First-principles data

formula & space group & system & method & atomic volume [Å3/atom] \\
\hline
Pb₂ZrTaO₆ & No. 123 & external pressure of 4 GPa & MACE-MPA-0 (machine-learned potential) & 13.9 \\
Pb2SnTiO6 & I4/m & - & RPBE & 13.5 \\